Simulation summary

Tc$_2$LiBr$_8$ [P1] was studied in r2SCAN+rVV10, where its main component V$_{zz}$ of the EFG tensor at Li equals -0.051 ×10²¹ V/m², its lithium electric field gradient (EFG) asymmetry parameter equals 0.21, its magnitude of e²qQ/h at the Li site equals 0.049 MHz and its highest-frequency Li NQR line equals 0.025 MHz. PdLa$_2$RaO$_5$ [P4/mbm] was studied in r2SCAN meta-GGA, where its m$_h$ (∥ ab) equals 7.2 m_0 and its effective hole mass along the crystallographic c axis equals 1.7 m_0. Within r2SCAN+rVV10, Sr$_3$Si$_2$P$_4$ [C2/c] is found to have a m$_e$* of 0.41 m_0. Ti$_8$BiO$_7$ [Cmmm] was studied in r2SCAN meta-GGA, where its stiffness coefficient c$_{11}$ equals 311 GPa, its stiffness coefficient c$_{12}$ equals 84.7 GPa, its stiffness coefficient c$_{13}$ equals 133 GPa, its stiffness coefficient c$_{22}$ equals 321 GPa, its stiffness coefficient c$_{23}$ equals 73.7 GPa and its stiffness coefficient c$_{33}$ equals 283 GPa. SnIn$_3$Sc$_4$ [Pmm2] was studied in r2SCAN meta-GGA, where its Sc 3d electron count per atom (filled states) equals 1.8, its E$_F$-referenced center of mass of the occupied Sc 3d partial DOS equals -1.31 eV, its In 5s electron count per atom (filled states) equals 1.2, its E$_F$-referenced center of mass of the occupied In 5s partial DOS equals -5.65 eV, its In 5p electron count per atom (filled states) equals 2.6 and its E$_F$-referenced center of mass of the occupied In 5p partial DOS equals -2.14 eV. β-VBaSi$_2$O$_7$ was studied in r2SCAN+U shifted to the HSE06 gap, where its refractive index for 589 nm light polarised normal to the c axis equals 1.73 and its refractive index n in the crystallographic c direction at λ = 589 nm equals 1.85. Measurements on VBaSi2O7 (suzukiite) find a refractive index of 1.739 (at 589 nm, single value). Within r2SCAN meta-GGA, WAgCa$_2$O$_6$ [P2$_1$/c] is found to have a Néel temperature of 41 K, a T$_{MF}$ of 52 K, a Θ$_{CW}$ of -38 K, a magnon band width of 31 meV, a maximum magnon velocity of 21 km s⁻¹ and a lowest magnon velocity of 11 km s⁻¹. Within r2SCAN+rVV10, PuAgCsCl$_6$ [P$\bar{3}$1c] is found to have a V/N of 34.9 Å³/atom. Within r2SCAN meta-GGA, In$_2$CuPd$_9$ [P4/mmm] is found to have an ε$_2$ at 0.5 eV excluding the intraband (Drude) term of 134, an ε$_2$ at 0.75 eV excluding the intraband (Drude) term of 58, an ε$_2$ at 1 eV excluding the intraband (Drude) term of 32, an ε$_2$ at 1.25 eV excluding the intraband (Drude) term of 29, an ε$_2$ at 1.5 eV excluding the intraband (Drude) term of 24 and an ε$_2$ at 2 eV excluding the intraband (Drude) term of 18. Within r2SCAN+U, CdCoF6 [R-3] is found to have a m$_e$* of 33.00 m_0. Within r2SCAN meta-GGA, BeO [Pm-3n] is found to have an energy above hull (E$_{hull}$) of 114 meV per atom, an E$_{coh}$ of 6.18 eV atom⁻¹ and a mass density of 2.49 g/cm^3. In the lab, BeO (P63mc) shows a cohesive energy of 269 kcal/mol (298 K). In the lab, BeO (α, P63mc) shows a density of 3.008 g/cm³ (99.5% BeO ceramic). Sc2FeGe2 [C2/m] was studied in r2SCAN meta-GGA, where its stiffness coefficient c$_{11}$ equals 177 GPa, its stiffness coefficient c$_{12}$ equals 67.0 GPa, its stiffness coefficient c$_{13}$ equals 48.1 GPa, its stiffness coefficient c$_{22}$ equals 190 GPa, its stiffness coefficient c$_{23}$ equals 64.6 GPa and its stiffness coefficient c$_{33}$ equals 197 GPa. TiCrMnO$_6$ [P4$_2$nm] was studied in r2SCAN+U, where its onset of opposite-spin states below the top of the valence band equals 0.29 eV and its spin splitting between the conduction band edges equals 1.56 eV. Within r2SCAN meta-GGA, NiCeGe [P6$_3$/mmc] is found to have a main component V$_{zz}$ of the EFG tensor at Ni of 6.56 ×10²¹ V/m², a nickel electric field gradient (EFG) asymmetry parameter of 0.02, a magnitude of e²qQ/h at the Ni site of 25.7 MHz, a highest-frequency Ni NQR line of 12.8 MHz, a main component V$_{zz}$ of the EFG tensor at Ge of 2.08 ×10²¹ V/m² and a germanium electric field gradient (EFG) asymmetry parameter of 0.07. Within r2SCAN+U, Cu$_2$Li$_2$F$_5$ [P$\bar{1}$] is found to have a net magnetization of 0.00 μB/atom. IrZr [P2$_1$/m] was studied in r2SCAN meta-GGA, where its mean Zr Bader volume equals 12.9 Å3 and its mean Ir Bader volume equals 23.3 Å3.